DFT results

[DFT-HSE06] double perovskite strontium aluminum niobate, Al-site Ir, 1 of 4 replaced (remark: doubtful: it includes the strain energy of another functional's geometry): substitution energy = 6.43 eV
[DFT (LDA)] Li1 Rh1 S2 (space group No. 164), (10-10)-oriented surface, 6.2 Å thick: ionization potential = 5.82 eV